Calculated properties

## BaBi2O6 [P-31m], O vacancy
hybrid DFT (HSE06) results
(+2/+1) thermodynamic transition level above the valence band edge: 1.84 eV
(+2/+1) thermodynamic transition level below the conduction band edge: 0.98 eV
(+1/0) thermodynamic transition level above the valence band edge: 2.14 eV
(+1/0) thermodynamic transition level below the conduction band edge: 0.68 eV
(0/-1) thermodynamic transition level above the valence band edge: 2.61 eV
(0/-1) thermodynamic transition level below the conduction band edge: 0.21 eV